Crystal; Space group; Case; Method; Remark; Result; lab value
β-sodium azide; -; +2% uniaxial strain parallel to [11-20]; r2SCAN; doubtful: the cells may differ in a second way, such as a distortion that only some of them made, so their differences needn't come from the stated change; "directional harmonic mean hole mass ⟨1/mh*⟩⁻¹ 2.259 m0; strain-induced change in total energy -1.733 meV atom⁻¹; longitudinal stress in uniaxial tension (+) or compression (−) 0.153 GPa"; -
tetragonal B2NP; P-4m2; -; LDA; -; directional harmonic mean hole mass ⟨1/mh*⟩⁻¹ 0.316 m0; -
cubic boron arsenide; F-43m; at p = 2.5 GPa; GLLB-SC; -; directional harmonic mean hole mass ⟨1/mh*⟩⁻¹ 0.232 m0; -
CaZn2As2; P-3m1; on the lattice of CaZn2P2; LDA; -; directional harmonic mean hole mass ⟨1/mh*⟩⁻¹ 0.153 m0; -
tetragonal Na2HgS2; I4/mmm; -; PBEsol; doubtful; directional harmonic mean hole mass ⟨1/mh*⟩⁻¹ 1.118 m0; -
rock-salt SrO; Fm-3m; -1% biaxial strain in the (111) plane; PBEsol+D3(BJ); doubtful; directional harmonic mean hole mass ⟨1/mh*⟩⁻¹ 0.806 m0; -
trigonal ScInAlN3; P3m1; -; LDA; doubtful; directional harmonic mean hole mass ⟨1/mh*⟩⁻¹ 0.707 m0; -
zinc-blende ZnSe; -; at p = 1.5 GPa; AM05; -; directional harmonic mean hole mass ⟨1/mh*⟩⁻¹ 0.235 m0; ZnSe (zincblende, F-43m) at ambient pressure: hole mass = 0.6 m_e